Crystal; Theory; Remark; Result
tetragonal LaOF (001) grown on hexagonal Ru (10-10); r2SCAN+rVV10; this method missed its lab check; out-of-plane ε∞ of the film 3.15
cubic ZnS (110) deposited on tetragonal CuAlS2 (110); r2SCAN+rVV10 with HSE06 band edges; -; Ev(ZnS) - Ev(CuAlS2) -0.65 eV